First-principles data

Crystal & Space group & System & Theory & Remark & Formation energy [eV atom⁻¹] & experiment \\
\hline
Ni3CoGeSi3 & Pm & - & GGA-PBEsol & - & -0.54 & - \\
Ni-Cu-Ag compound Ni2CuAg3 & Amm2 & - & r2SCAN+rVV10 & doubtful: it includes the strain energy of another functional's geometry & 0.22 & - \\
scandium indium aluminum nitride (ScInAlN3) & Cm & - & PET-MAD-S 1.6+D3(BJ) (machine-learned potential) & - & -1.15 & - \\
gallium aluminum oxide (Ga3AlO6) & R3 & - & SevenNet-0 (machine-learned potential) & - & -2.15 & - \\
AlGaO3 & R3c & - & GGA-PBE & doubtful: it includes the strain energy of another functional's geometry & -2.36 & - \\
GeCr2SiTe6 & R3 & sheet, 1 layer & PBE+D3(BJ) & - & -0.07 & - \\
barium tin germanide (BaSnGe2) & Cmcm & - & revPBE+D3(BJ) & - & -0.42 & - \\
β-tungsten monoboride & - & - & PET-MAD-S 1.6 (machine-learned potential) & - & -0.40 & WB (α, tetragonal Bg α-MoB-type, I41/amd): formation enthalpy = -63 kJ/mol (298 K) \\
Al3In2YSc3N9 & P31m & - & GGA-PBEsol & - & -1.23 & - \\
antifluorite diberyllium boride & Fm-3m & - & r²SCAN & doubtful: it includes the strain energy of another functional's geometry & 0.06 & formation enthalpy = -16.7 kcal/mol (298 K) \\
BiSbSeTe2 & Pm & isolated sheet, 1 layer & LDA & doubtful: it includes the strain energy of another functional's geometry & -0.13 & - \\
sodium silver fluoride (NaAg3F4) & Pm-3m & - & GGA-PBEsol & - & -1.29 & - \\